{"formula": "gaseous CoOCl2⁺", "case": "quintet, rearranged, cation of: dichlorooxocobalt", "xc": "ωB97X-D3(BJ)", "Hirshfeld charge on Co [e]": 0.66, "Hirshfeld charge on O [e]": -0.12, "lowest Cl Hirshfeld atomic charge [e]": 0.22, "maximum Hirshfeld atomic charge q_max(Cl) [e]": 0.24, "unpaired spin population on cobalt from Hirshfeld analysis": 2.73, "unpaired spin population on oxygen from Hirshfeld analysis": 1.22}
{"formula": "gaseous CoClBr", "case": "name: bromochlorocobalt", "xc": "ωB97X-D3(BJ)", "Hirshfeld charge on Co [e]": 0.41, "Hirshfeld charge on Cl [e]": -0.22, "Hirshfeld charge on Br [e]": -0.19, "unpaired spin population on cobalt from Hirshfeld analysis": 2.68, "unpaired spin population on chlorine from Hirshfeld analysis": 0.16, "unpaired spin population on bromine from Hirshfeld analysis": 0.16}
{"formula": "gaseous CoI(CO)2", "case": "name: dicarbonyliodocobalt", "xc": "ωB97X-D3(BJ)", "Hirshfeld charge on Co [e]": 0.14, "Hirshfeld charge on I [e]": -0.29, "net Hirshfeld charge of each carbonyl (CO) ligand [e]": 0.08, "unpaired spin population on cobalt from Hirshfeld analysis": 1.94, "unpaired spin population on iodine from Hirshfeld analysis": 0.09, "Hirshfeld spin population ρs of each carbonyl": -0.01}